{"compound": "Mg at the [1-100](11-21) STGB in hcp Ru (tilt axis [1-100], boundary plane (11-21))", "system": "solute concentration at the boundary of 1 atom/0.84 nm²", "method": "r2SCAN meta-GGA", "remark": "this method missed its lab check", "segregation energy from a substitutional site in bulk Ru (negative if bound) (most stable site) [eV]": -0.61}
{"compound": "Mn segregant at the Ti-terminated Ru(0001)/TiN(111) coincidence interface", "system": "most compressed Ru site, solute density 1/1.01 nm⁻², coincidence cell 16:13, twist 13.9°, ε(TiN) = 0.3%, 0.3%", "method": "r2SCAN meta-GGA", "remark": "not checked against measurements; an idealized interface, with no sites tried inside the TiN", "segregation energy from a substitutional site in bulk Ru (negative if bound) [eV]": -0.12}